Simulation summary

formula, symmetry, case, theory, remark, result
[Cu(C6H5O7)(OH)(H2O)]²⁻(aq), -, "square pyramidal, doublet, ligand bound by 1 alcohol OH and 2 carboxyl O, protonated at coordinated alcohol O; ligand, in any protonation state: citrate", ωB97M-V/SMD//B3LYP-D4 with 12 explicit outer waters, -, total intrinsic atomic orbital charge on the outer waters -0.58 e
hydrogen interstitial (H_i) in amorphous Ga-Zn oxide with Ga:Zn = 1:5, -, "sample #1, 150 atoms", DD-PBE0 + transition-state theory with r²SCAN prefactors, "a learned potential made the glass; the activation energy is too high, to judge by measurements", "log10 of the defect's diffusivity in cm²/s (at 100 °C, Fermi level at the conduction band minimum, with trapping at charge -1) -21.7; log10 of the defect's diffusivity in cm²/s (at 200 °C, Fermi level at the conduction band minimum, with trapping at charge -1) -17.2; log10 of the defect's diffusivity in cm²/s (at 300 °C, Fermi level at the conduction band minimum, with trapping at charge -1) -14.3; log10 of the defect's diffusivity in cm²/s (at 400 °C, Fermi level at the conduction band minimum, with trapping at charge -1) -12.3"
(110) surface of germanium with every outermost atom terminated by a single hydrogen atom, -, "etch step (*Ge)(*GeH)2GeF + HCl(g) → (*Ge)(*GeH)GeClF + *GeH2 (HCl breaking the Ge-Ge chain bond), periodic slab with a lateral area of 1.36 nm²", transition-state theory on r²SCAN+rVV10, this method missed its lab check on barriers, "log10 of the rate of crossing the barrier in s⁻¹ (from the gas at 1 Torr, per free site, 25 °C) -22.3; log10 of the rate of crossing the barrier in s⁻¹ (from the gas at 1 Torr, per free site, 250 °C) -11.3; log10 of the rate of crossing the barrier in s⁻¹ (from the gas at 1 Torr, per free site, 600 °C) -5.3; log10 of the rate constant of crossing the barrier in s⁻¹ (from the adsorbed state, 25 °C) -18.0; log10 of the rate constant of crossing the barrier in s⁻¹ (from the adsorbed state, 250 °C) -4.9; log10 of the rate constant of crossing the barrier in s⁻¹ (from the adsorbed state, 600 °C) 2.1"
single gas-phase pair of neutral Pd and Os atoms, -, "lowest electronic state found, relative to the separated-atom limit", scalar-relativistic LDA, "not checked against measurements; lacks spin-orbit coupling, which matters here", interaction energy (1.1 Å apart) 147.4 eV; interaction energy (1.2 Å apart) 89.33 eV; interaction energy (1.3 Å apart) 53.61 eV; interaction energy (1.4 Å apart) 31.72 eV; interaction energy (1.5 Å apart) 18.19 eV; interaction energy (1.6 Å apart) 9.697 eV
Fd-3m Ge with [Ga_Ge] = 1.4×10²¹ cm⁻³ (3.12% of lattice sites), -, "neutral dopants on a regular lattice, r2SCAN cell of the dopant-free crystal, SOC off, L valley used for the CBM", TASK on r²SCAN geometries, the same calculation in HSE06 missed its lab check; the band edge that is followed isn't the host's outermost in this method, calculated change in the band gap (undoped host with as many holes in jellium) 0.017 eV
amorphous InGaZnO_x (In/Ga/Zn molar ratio 1/4/1), -, "O atom (neighbours Ga at 1.91 Å (which has 5 O), Ga at 1.98 Å (6 O), In at 2.13 Å (5 O); 2.95 Å from the defect) at an O vacancy holding one H (charge -1; as H on metal; the missing O was bonded to 3 Ga; nearest metals Ga at 1.8 Å, Ga at 2.2 Å, Ga at 2.4 Å, Ga at 2.8 Å and Zn at 3.2 Å)", LAK on r²SCAN geometries, "such values missed their lab check; a learned potential made the glass; it may ionize in a larger cell; metals trap two of the electrons, and in HSE06 such forms are almost never as stable as charge +1", quadrupole coupling C_Q of ¹⁷O 4.38 MHz; field-gradient asymmetry η 0.39
CHCHCHCHCHCHCCH adsorbed on Al-terminated theta-CuAl2(001), -, -, r²SCAN+rVV10//rev-vdW-DF2, the same calculation in rev-vdW-DF2 missed its lab check, formation energy (against CH4(g) and H2(g)) 9.52 eV
the reaction ring-C6* → chain-C6* on Ir(111), -, "chain-C6: a chain of bare carbon atoms, ring-C6: a ring of bare carbon atoms", rev-vdW-DF2, not checked against measurements, reaction energy (each species adsorbed separately) 0.16 eV
"Ge-doped polar orthorhombic (Pca2_1) ZrO2 with Ge on 6.25% of cation sites, the dopants filling adjacent cation planes normal to the polar phase's c axis in turn", -, "stress-free Zr30Ge2O64 cell, monodomain, 1 = long axis, 3 = polarization direction with fluorite as the nonpolar reference", r2SCAN meta-GGA, not checked against measurements, elastic constant C11 286 GPa; elastic constant C22 365 GPa; elastic constant C33 389 GPa; elastic constant C23 133 GPa; elastic constant C13 92 GPa; elastic constant C12 116 GPa
Al, Fm-3m, "pair of substitutional tantalum (replacing aluminum) and interstitial oxygen atoms, separated by 4.31 Å, 1 host atom adjacent to both, 4 Al around O, 108-site supercell", PBEsol on rescaled r²SCAN geometries, "not checked against measurements; takes r2SCAN's k-mesh correction, which is too large for this functional; the interaction reaches far, so further shells and periodic images may matter", binding energy (positive if they attract) 0.113 eV
α-cristobalite SiO2(101) surface with 4.9 single silanol groups per nm², -, "band of the O-H stretch of hydrogen-bonded OH bonded to Si (one mode per cell) at the reacting site after the step O-H* + InMe3 → O-InMe2* + CH4, lateral cell size 1.6 nm²", rev-vdW-DF2, not checked against measurements; the product may have lower forms, "infrared intensity (per cell, field normal to the surface) 6.6 km/mol"
pristine Ru(0001), -, "reaction Ru(chd)(CO)3 → Ru(chd)(CO)2* + CO* (Ru(chd)(CO)3 = tricarbonyl(1,3-cyclohexadiene)ruthenium) at a full inhibitor layer of acetic acid (bound by AcOH → C2H3O2* + ½ H2; 7.6 per nm²), less one molecule per cell,, lateral cell area: 1.57 nm²", optB88-vdW//r²SCAN+rVV10, "not checked against measurements; from a constrained structure, not a true saddle; the inhibitors move aside, over an unknown barrier", "transition-state energy (relative to the separated reactants) 2.60 eV; activation barrier (from the adsorbed state) 3.23 eV; shift of the transition-state energy by the inhibitor (inhibited less uninhibited surface, each at its best site) 5.83 eV"
otherwise bare Ge(001)-(2×1), -, "reaction H* + Cl* → HCl(g) (recombinative desorption) at the two atoms of one dimer (Ge-H and Sn-Cl), 2.56 nm² slab cell", rev-vdW-DF2//r²SCAN+rVV10, r2SCAN+rVV10 missed its lab check on barriers; the reference surface relaxed to a lower form, "activation barrier 1.35 eV; reverse barrier (from the adsorbed products) 0.10 eV; overall barrier (largest rise from any state to a later one, desorption included) 1.40 eV"
cubic Y2O3, Ia-3, "oxygen vacancy next to the oxygen vacancy (V_{O}–V_{O}), charge +1, spin 1/2, about C2 symmetry, nucleus: Y with 5 O at 2.21 to 2.29 Å, 4.15 Å from the atom with the most spin, mean of 2 alike", r²SCAN on HSE06 geometries, -, net spin on the atom (in its Voronoi cell) 0.077 electrons
the reaction Al(CH3)I2* → Al(CH3)I* + I* on Mo(110), -, -, harmonic transition-state theory on optB88-vdW//rev-vdW-DF2, the same calculation in rev-vdW-DF2 missed its lab check on barriers; an adsorbate has partly split; a pose with a barely broken bond is lower; the path may not begin at the reactant's pose, "log10 of the backward rate constant in s⁻¹ (300 °C, per site at unit coverages) -16.2"
asymmetric 40.5° grain boundary (5 -14 3)/(-5 -13 6) (Σ23) in fcc Cu, -, -, r²SCAN + Landauer transport, this method missed its lab check, specific resistance 0.197 fΩ m²; mean electron reflection probability 18.2 %; Landauer conductance per area 0.9270 ×10¹⁵ S/m²
N dangling bond (backed by three Ga) with S in place of the N near the interface of Al2O3 on Al0.25Ga0.75N(0001), -, "1.2 Å inside Al0.25Ga0.75N from interface 2, Al2O3/Al0.25Ga0.75N on the (000-1) N face", r2SCAN meta-GGA, one site in one model; not checked against measurements, passivation reaction energy (negative if exothermic) exchanging atoms with orthorhombic S8 and N2 molecules (Fermi level at mid-gap of Al0.25Ga0.75N) -1.65 eV
O2 substituting for Se in freestanding monolayer 2H-MoSe2, -, -, rev-vdW-DF2, "a lower bound, as the guest's own compounds aren't counted; not checked against measurements", "formation energy when neutral (Mo-rich, with O from O2 gas) -2.61 eV; formation energy when neutral (Se-rich, with O from O2 gas) -1.69 eV"
polar orthorhombic (Pca21) Hf0.5Zr0.5O2 with Si on 6.25% of the cation sites and uncompensated vacancies on 1.56% of the O sites, -, "stress-free, one quasi-random Hf15Zr15Si2O63 cell", r2SCAN meta-GGA, not checked against measurements; the polar phase is strongly distorted, lattice constant a 5.295 Å; lattice constant b 5.032 Å; lattice constant c 5.057 Å
amorphous HfO2 with 6.7 OH per nm², -, "reaction Hf(NMe2)4 → HfC8H24N4(H)* (in which the surface's O-H bond parts, with what it took from the surface in brackets; Hf(NMe2)4 = tetrakis(dimethylamido)hafnium) at a full inhibitor layer of chlorotrimethylsilane (bound by SiMe3Cl + H* → SiC3H9* + HCl; 2.5 per nm²), less one molecule per cell,, 1.19 nm² cell", rev-vdW-DF2//r²SCAN+rVV10, not checked against measurements; one patch of a glass that a learned potential made, "transition-state energy (relative to the separated reactants) -0.65 eV; activation barrier (from the adsorbed state) 0.26 eV; shift of the transition-state energy by the inhibitor (inhibited less uninhibited surface, each at its best site) 1.22 eV"
MeOH adsorbate on a clean AlN(10-10) surface, -, "molecular adsorption, coverage 1.08 nm⁻²", rev-vdW-DF2//r²SCAN+rVV10, "not checked against measurements; at best metastable, as a reacted form is lower in r2SCAN+rVV10", adsorption energy (negative if bound) -1.48 eV
"aqueous conversion of [Fe(HCO3)(OH)(H2O)4]⁺ (octahedral, sextet, ligand bound by 1 O, protonated at O) to [Fe(CO3)(H2O)4]⁺ (octahedral, sextet, ligand bound by 2 O)", -, "balanced by liquid water; ligand, in any protonation state: carbonate", PBE0-D3(BJ)/SMD//B3LYP-D4 with no outer waters, not checked against measurements, standard Gibbs energy change at 25 °C 7.4 kJ/mol
amorphous In-Ga mixed oxide with a molar In-to-Ga ratio of 3:1, -, "In atom (bonded to 5 O at 2.04 to 2.25 Å) (the lower in coupling of 2 such), melt-quench model no. 1, without defects", r²SCAN with semicore states, "such values missed their lab check, which had only other elements; a learned potential made the glass; the sign means little, as η is near 1", quadrupole coupling C_Q of ¹¹⁵In 243 MHz
gaseous InF3(CO)⁻, -, "doublet, anion of: carbonyltrifluoroindium", ωB97X-D3(BJ), the ion is at best metastable, Hirshfeld charge on the In atom 0.61 e; Hirshfeld charge on each F atom -0.43 e; Hirshfeld charge on the carbonyl ligand -0.31 e; Hirshfeld spin population on the In atom 0.23; Hirshfeld spin population on each F atom 0.04; Hirshfeld spin population on the carbonyl ligand 0.68
gaseous PtCl3⁺, -, "singlet, cation of: platinum trichloride", PBE0-D3(BJ)//ωB97X-D3(BJ), -, electronic energy of the triplet relative to the singlet 0.12 eV
CO adsorbed on bare monoclinic ZrO2(-111), -, "coverage 0.75 per nm², intact", r²SCAN+rVV10, -, net Bader charge on the adsorbate 0.00 e; vacuum level shift on adsorption -0.16 eV
W2NiB2, Immm, a is the shortest and c the longest lattice vector, r²SCAN + Boltzmann transport with electron-phonon scattering, this method missed its lab check, "phonon-limited resistivity at 295 K (along a) 23.2 μΩ cm; phonon-limited resistivity at 295 K (along b) 22.5 μΩ cm; phonon-limited resistivity at 295 K (along c) 25.5 μΩ cm; phonon-limited resistivity at 295 K (from the conductivity's mean over directions) 23.7 μΩ cm; electron mean free path at 295 K, as ρλ over the phonon-limited resistivity 7.39 nm"
gaseous AlEt2⁻, -, anion of: diethylaluminium, ωB97M-V//ωB97X-D3(BJ), -, ground-state spin multiplicity 1
"NH2/NH-terminated amorphous Si3N4 (4.3 NH2/nm², 4.3 NH/nm²)", -, "reaction NH2* + phenol → OPh* + NH3, lateral cell area: 1.16 nm²", HSE06-D3(BJ)//r²SCAN+rVV10, r2SCAN+rVV10 missed its lab check on barriers; its edge-sharing tetrahedra may be unusually reactive; one patch of a glass that a learned potential made; the slab has a lower form, activation barrier (from the adsorbed state) 1.25 eV; transition-state energy (relative to the separated reactants) 0.07 eV
"SiN(CH3)2 + H → HN(CH3)2 + Si (all species adsorbed on Ni-terminated δ-Ni2Si(100), indexed with b < a < c)", -, -, harmonic transition-state theory on RPBE//rev-vdW-DF2, the surface itself rearranges, "log10 of the backward rate constant in s⁻¹ (300 °C, per site at unit coverages) -4.0"
gaseous Sn(nBu)Cl, -, name: butylchlorotin, ωB97M-V//ωB97X-D3(BJ), not checked against measurements, adiabatic electron affinity 1.20 eV
reactant complex of the gas-phase oxidative addition MoCp(CO)(NO) + CH3CH2I → Mo(C2H5)CpI(CO)(NO), -, singlet state, r²SCAN-D4//ωB97X-D3(BJ) (ωB97X-V for some structures), not checked against measurements, enthalpy at 298 K relative to the separated reactants -125.8 kJ/mol